First-principles data

Mg3Se5TeZn3 (P3m1, no. 156) by r²SCAN (remark: without LO-TO splitting) -> highest-frequency Γ mode without LO–TO splitting 343 cm⁻¹
magnesium cyanamide (R-3m, no. 166) by PET-OMAD-S (machine-learned potential) (remark: without LO-TO splitting) -> highest-frequency Γ mode without LO–TO splitting 2123 cm⁻¹
Mg3CdO4 (Cmmm), at 10 GPa by r²SCAN (remark: without LO-TO splitting) -> highest-frequency Γ mode without LO–TO splitting 638 cm⁻¹
cadmium tin zinc telluride CdSnZn2Te4 (C2/m, no. 12), (010) in-plane biaxial strain of +3%, no out-of-plane cell relaxation by PBEsol (remark: without LO-TO splitting) -> highest-frequency Γ mode without LO–TO splitting 134 cm⁻¹
BS3Y (C2/m, no. 12), (001) in-plane biaxial strain of +2.25%, no out-of-plane cell relaxation by PBEsol (remark: without LO-TO splitting) -> highest-frequency Γ mode without LO–TO splitting 658 cm⁻¹
inverse perovskite InNTi3, +2% (001) biaxial strain by PBEsol (remark: without LO-TO splitting) -> highest-frequency Γ mode without LO–TO splitting 643 cm⁻¹
YNbO4 (C2/m) by r²SCAN (remark: without LO-TO splitting) -> highest-frequency Γ mode without LO–TO splitting 847 cm⁻¹; vs measured: YNbO4 (M fergusonite (monoclinic), C2/c): highest zone-centre phonon 832 cm⁻¹ (Raman-active modes only, Raman spectroscopy)
Pb2Zn2S3Se (R-3m) by r²SCAN (remark: without LO-TO splitting) -> highest-frequency Γ mode without LO–TO splitting 268 cm⁻¹
LaMgNi2Ga2 intermetallic (P-3m1, no. 164), under 3 GPa pressure by PET-OMat-S (machine-learned potential) (remark: without LO-TO splitting) -> highest-frequency Γ mode without LO–TO splitting 306 cm⁻¹
GePRu2Sr (I4mm, no. 107) by PBEsol (remark: without LO-TO splitting) -> highest-frequency Γ mode without LO–TO splitting 373 cm⁻¹
ordered W0.25Mo0.75S2 (P-6m2, no. 187) by HSE06+D3(BJ) (remark: without LO-TO splitting) -> highest-frequency Γ mode without LO–TO splitting 506 cm⁻¹
Pb4HgS2Se3 (R3m) by PET-OMAD-S (machine-learned potential) (remark: without LO-TO splitting) -> highest-frequency Γ mode without LO–TO splitting 222 cm⁻¹
A15 AuV3 (Pm-3n, no. 223), +0.8% (110) biaxial strain by HSE06 (remark: without LO-TO splitting) -> highest-frequency Γ mode without LO–TO splitting 275 cm⁻¹
nickel iron antimonide Ni6FeSb (Cmmm, no. 65) by PET-OMat-S (machine-learned potential) (remark: without LO-TO splitting) -> highest-frequency Γ mode without LO–TO splitting 282 cm⁻¹
InO3Sb (R3m, no. 160) by PET-OMat-S (machine-learned potential) (remark: without LO-TO splitting) -> highest-frequency Γ mode without LO–TO splitting 651 cm⁻¹
ordered In2.5Ga0.5S4 (I-4, no. 82), under uniaxial strain of +1% in the [110] direction by PET-OMAD-S (machine-learned potential) (remark: without LO-TO splitting) -> highest-frequency Γ mode without LO–TO splitting 323 cm⁻¹
As3Ga4InN2 (R3m, no. 160) by PBEsol (remark: without LO-TO splitting) -> highest-frequency Γ mode without LO–TO splitting 582 cm⁻¹
LiCa2NS (P4/mmm) by PBEsol (remark: without LO-TO splitting) -> highest-frequency Γ mode without LO–TO splitting 662 cm⁻¹
B19 PtTi (Pmma, no. 51) by HSE06 (remark: without LO-TO splitting) -> highest-frequency Γ mode without LO–TO splitting 260 cm⁻¹
CGe3Pb4 (P-4m2, no. 115) by r²SCAN (remark: without LO-TO splitting) -> highest-frequency Γ mode without LO–TO splitting 382 cm⁻¹
ordered Sc0.6Ga0.4N (R-3m, no. 166) by r²SCAN (remark: without LO-TO splitting) -> highest-frequency Γ mode without LO–TO splitting 689 cm⁻¹
AsBrSe (P21/m, no. 11) by HSE06+D3(BJ) (remark: without LO-TO splitting) -> highest-frequency Γ mode without LO–TO splitting 274 cm⁻¹
gold cadmium indium sulfide AuCd2InS4 (I-42m, no. 121) by rev-vdW-DF2 (remark: without LO-TO splitting) -> highest-frequency Γ mode without LO–TO splitting 297 cm⁻¹
Cd2InNaSSe3 (Cm, no. 8) by PBEsol (remark: without LO-TO splitting) -> highest-frequency Γ mode without LO–TO splitting 298 cm⁻¹
Hf3S4Te2 (C2/m) by rVV10 (remark: without LO-TO splitting) -> highest-frequency Γ mode without LO–TO splitting 312 cm⁻¹
ordered Ba0.5Ca0.5Si2 (P-3m1, no. 164) by PBEsol (remark: without LO-TO splitting) -> highest-frequency Γ mode without LO–TO splitting 429 cm⁻¹
Ag2GeS3 (Cc, no. 9), (010) in-plane biaxial strain of +1%, no out-of-plane cell relaxation by r²SCAN (remark: without LO-TO splitting) -> highest-frequency Γ mode without LO–TO splitting 407 cm⁻¹
ordered Mg0.5Zn0.5Se (Pmma, no. 51) by PET-MAD-S 1.6 (machine-learned potential) (remark: without LO-TO splitting) -> highest-frequency Γ mode without LO–TO splitting 326 cm⁻¹
CoNi3Pt2 (P3m1) by PBEsol (remark: without LO-TO splitting) -> highest-frequency Γ mode without LO–TO splitting 290 cm⁻¹
YZn3Ga4 intermetallic (P4/mmm, no. 123) by PET-OMat-S (machine-learned potential) (remark: without LO-TO splitting) -> highest-frequency Γ mode without LO–TO splitting 254 cm⁻¹
ScNbAl4 intermetallic (F-43m, no. 216) by PET-OMat-S (machine-learned potential) (remark: without LO-TO splitting) -> highest-frequency Γ mode without LO–TO splitting 512 cm⁻¹
calcium rhodium fluoride CaRhF6 (R-3, no. 148) by SevenNet-l3i5 (machine-learned potential) (remark: without LO-TO splitting) -> highest-frequency Γ mode without LO–TO splitting 590 cm⁻¹